First-principles data

Si (silicon) [Fd3̄m, cubic] (uniaxial tension along [100] superimposed on a constant hydrostatic pressure of 8 GPa, other stress components relaxed, stress and strain relative to the hydrostatic state) was studied in r²SCAN (remark: past the first instability in r2SCAN), where its shortest Si-Si distance (among the unstrained crystal's neighbours, at the highest stress) equals 2.41 Å and its longest Si-Si distance (among the unstrained crystal's neighbours, at the highest stress) equals 2.41 Å.